Simulation summary

| Formula | Symmetry | System | Method | Remark | Result |
|---|---|---|---|---|---|
| (101)-oriented alpha-cristobalite SiO₂ with 4.9 Q3 Si-OH surface sites per nm² | - | band of the bend of OH bonded to Hf and Si (one mode per cell) at the reacting site before the step O-HfCl3* + O → O-HfOCl2* + Cl (earlier: HfCl4 binds at O-H and loses Cl as HCl), slab model with a cell area of 1.6 nm² | r2SCAN+rVV10 | such values missed their lab check in r2SCAN+rVV10 | harmonic frequency ω 1136 cm^-1; harmonic wavenumber with deuterium substituted for hydrogen 870 cm^-1 |
| clean Ru(0001) surface | - | band of the C-H stretch of CH3 bonded to Ru and Si (the lower in wavenumber of 2 such; 2 modes per cell) at the reacting site after the step SiHMe3 → SiMe3* + H*, slab model with a cell area of 1.0 nm² | rev-vdW-DF2 | such values missed their lab check in r2SCAN+rVV10; the product may have lower forms | intensity-weighted band center in the harmonic approximation 2529 cm^-1 |
| wurtzite GaN | No. 186 | magnesium dopant on a gallium site adjacent to a fluorine interstitial defect, charge 0, Cs symmetry, local vibrational mode: the 2nd highest of 6, mostly of atoms other than the defect's F and Mg | DFT-r2SCAN | may lie within the host's longitudinal optical band | harmonic frequency ω 766 cm^-1 |
| otherwise clean Si(001)-2×1 | - | band of the scissor of SiH2 bonded to two Ge (one mode per cell) at the reacting site before the step SiH2* → SiH* + H* (bridging neighbouring atoms of two dimers in one row (Ge and Ge)), 2.4 nm² cell | DFT-PBEsol | - | harmonic frequency ω 854 cm^-1 |
| β-Si3N4(0001) with 6.0 NH2 and 6.0 NH per nm² | - | band of the bend of NH bonded to two Si (the higher in wavenumber of 2 such; one mode per cell) at the reacting site before the step N-H* + N-Hf(NH2)3* → (N)2Hf(NH2)2* + NH3 (earlier: HfCl4 binds at N-H and loses Cl as HCl, then NH3 replaces the grafted group's Cl with NH2, releasing HCl (three times)), 1.5 nm² cell | DFT-PBEsol | such values missed their lab check in r2SCAN+rVV10 | harmonic frequency ω 1251 cm^-1 |
| HfZrO₄ | No. 7 | lanthanum dopant on a zirconium site adjacent to a silicon dopant on a hafnium site, polar orthorhombic phase, Hf and Zr in alternate (001) planes, charge -1, C1 symmetry, local vibrational mode: the highest of 3, mainly a stretch of O-Si | DFT-r2SCAN | its lab check passed, but had no case like this | harmonic frequency ω 859 cm^-1; harmonic LVM frequency ω with ³⁰Si instead of ²⁸Si as the defect Si atom 852 cm^-1; ω_harm (¹⁶O→¹⁸O, one O at 1.66 Å from defect Si) 835 cm^-1 |
| a-HfO₂ (6.7 OH/nm²) | - | band of the bend of OH bonded to two Hf (the highest in wavenumber of 5 such; one mode per cell) at the reacting site before the step O-HfCl3* + H2O → O-HfCl2(OH)* + HCl (earlier: HfCl4 binds at O-H and loses Cl as HCl), slab model with a cell area of 1.2 nm² | DFT-PBEsol | such values missed their lab check in r2SCAN+rVV10; one small patch, and a learned potential made the glass | harmonic frequency ω 1299 cm^-1 |
| MgO | No. 225 | boron dopant on a magnesium site adjacent to a fluorine dopant on an oxygen site, charge +2, Cs symmetry, local vibrational mode: the 2nd highest of 4 | HSE06 at r2SCAN's lattice | its lab check passed, but had no case like this | harmonic frequency ω 1180 cm^-1 |
| ZB GaAs | - | boron dopant on a gallium site adjacent to an oxygen dopant on an arsenic site, charge -1, Cs symmetry, local vibrational mode: the 2nd highest of 4 | DFT-r2SCAN | - | harmonic frequency ω 548 cm^-1; harmonic vibrational frequency (64-site supercell, single k-point) 553 cm^-1; harmonic wavenumber ν̃ after ¹¹B → ¹⁰B isotope substitution of the defect boron atom 572 cm^-1; harmonic wavenumber after ¹⁶O → ¹⁸O isotopic substitution of the defect's oxygen 547 cm^-1 |
| bare TiN(100) surface | - | gain peak (mostly the antisymmetric deformation of CH3 bonded to Si; the higher in wavenumber of 2 such) in the infrared difference spectrum (after less before, reacting groups only, field normal to the surface, 20 cm-1 line width) of the step SiMe3Cl → SiMe3* + Cl*, slab model with a cell area of 1.2 nm² | r2SCAN+rVV10 | such values missed their lab check in r2SCAN+rVV10; the product may have lower forms | harmonic frequency ω 1466 cm^-1 |
| zinc-blende InP | - | oxygen dopant on a phosphorus site adjacent to a silicon dopant on an indium site, charge 0, Cs symmetry, local vibrational mode: the 8th highest of 8, in a phonon gap | DFT-r2SCAN | its lab check passed, but had no case like this | harmonic frequency ω 212 cm^-1; harmonic wavenumber after ¹⁶O → ¹⁸O isotopic substitution of the defect's oxygen 210 cm^-1; harmonic LVM frequency ω with ³⁰Si instead of ²⁸Si as the defect Si atom 210 cm^-1 |